Simulation summary

| crystal | space group | case | functional | remark | result | measured |
|---|---|---|---|---|---|---|
| Hf$_2$ZrTiO$_8$ | I$\bar{4}$, No. 82 | - | BLYP | - | hole effective mass (harmonic mean over directions) 1.703 m0 | - |
| Al$_6$Ga$_2$P$_7$N | Cm, No. 8 | - | PET-MAD-S 1.6+D3(BJ) (machine-learned potential) | - | Hill shear modulus 53.96 GPa; E$_{VRH}$ 135.4 GPa; highest zone-center phonon frequency of the computed cell 577.4 cm⁻¹; ΔH$_{mix}$ relative to Al$_3$GaN$_4$ (P63mc) and Al$_3$GaP$_4$ (P63mc) 98.50 meV/atom; ν (Hill average) 0.255; empirical Vickers hardness estimate 8.148 GPa | - |
| LaMn$_2$Li$_3$ | P6/mmm, No. 191 | lutetium substituting for lanthanum (Lu$_\text{La}$), 1/6 substitution | vdW-DF-C09 | - | DOS within ~0.4 eV of E$_F$ 0.841 states/eV per atom; net spin magnetisation per cell 0.015 μB; largest local spin magnetic moment μ$_{spin}$ 3.420 μB | - |
| Cd$_6$Te$_4$SSe | Cm, No. 8 | - | vdW-DF | - | electron band mass 0.05 m0 | - |
| Co$_2$Ni$_2$Cu$_3$Pd | Pmm2, No. 25 | - | SevenNet-l3i5 (machine-learned potential) | - | Hill shear modulus 64.47 GPa; E$_{VRH}$ 174.4 GPa; highest zone-center phonon frequency of the computed cell 273.8 cm⁻¹; ν (Hill average) 0.352; speed of sound (longitudinal, polycrystalline) 5.494 km s⁻¹; transverse wave speed c$_T$ in a polycrystalline solid 2.624 km s⁻¹ | - |
| Al$_2$O$_3$ (aluminum oxide) | Pbcn, No. 60 | (010) face, 9.6-Å-thick slab | r2SCAN meta-GGA | - | electron affinity χ 3.49 eV | Al2O3 (amorphous): electron affinity 3 eV |
| Co$_2$FeSi | Fm$\bar{3}$m, No. 225 | manganese substituting for iron (Mn$_\text{Fe}$), 1/8 substitution | r²SCAN+rVV10 | doubtful: it includes the strain energy of another functional's geometry | ΔE$_{sub}$ -0.69 eV | - |
| Li$_5$CuCl$_6$ | P3m1, No. 156 | neutral lithium vacancy (V$_\text{Li}$) (site 3 of 5), 36-atom simulation cell | PBE+U | - | net spin magnetisation per cell 1 μB; largest local spin magnetic moment μ$_{spin}$ 0.218 μB | - |
| Sn$_3$SSe$_5$ | - | neutral selenium vacancy (V$_\text{Se}$) (site 2 of 5) in a sheet, 27-atom simulation cell, with respect to the elemental phases | PET-OMat-S (machine-learned potential) | - | formation energy 1.33 eV | - |
| Ti$_5$Ge$_3$ | P6$_3$/mcm, No. 193 | - | DFT (PBEsol) | - | DOS within ~0.4 eV of E$_F$ 0.728 states/eV per atom | - |
| Al$_2$PbGeI$_2$ | P3m1, No. 156 | two-dimensional (2D) nanosheet, 1 monolayer | PBE+D3 | doubtful | WF 3.82 eV | - |
| ordered GeS$_{0.5}$Te$_{0.5}$ | Cm, No. 8 | -2% biaxial strain in the (100) plane (hexagonal {0001}) | DFT (PBEsol) | - | cell length a 7.254 Å; b lattice parameter 3.902 Å; c 6.664 Å | - |